Within PBE, Br on the Cl site (Br_Cl) in a sheet of zirconium nitride chloride (1 in every 8 substituted) (remark: doubtful: it includes the strain energy of another functional's geometry) is found to have a substitution energy of 0.37 eV.
The (11-20) surface of CdHgTe2 in P3m1 (4.6 Å film) was studied in HSE06, where its valence band maximum below the vacuum level equals 5.86 eV.
Within SevenNet-l3i5 (machine-learned potential), a (001)-oriented surface of zirconia in Pnma (4.8 Å thin film) is found to have a surface energy per unit area of 0.71 J/m^2. In experiments on ZrO2 (monoclinic, P21/c), the mean surface energy is 1.9 J/m² (surface enthalpy, derived from calorimetric data).
Within SevenNet-l3i5 (machine-learned potential), a (11-20)-oriented surface of NiZnGaBi in P3m1 (4.1 Å thin film) is found to have a surface energy per unit area of 0.43 J/m^2.